Calculated properties

| formula | case | method | mean d_Si-Ge to the surface prior to the kick [Å] | average length of the Si-H bonds within the group before the kick [Å] | net Bader (AIM) charge on the group in the pre-recoil state [e] |
|---|---|---|---|---|---|
| hydrogen-terminated Si0.5Ge0.5 (100)-(2×1) with singly capped dimer atoms, modified by adding 2.4 × 10¹⁴ cm⁻² of HF | recoil ejection of SiH2 from the surface, SiH2 recoiling as a unit along the outward normal, bound to the surface by 2 Si–Ge bonds, its Si initially 2.95 Å below the uppermost atom, 1.22 nm² supercell at 0 K | r2SCAN | 2.38 | 1.48 | 0.27 |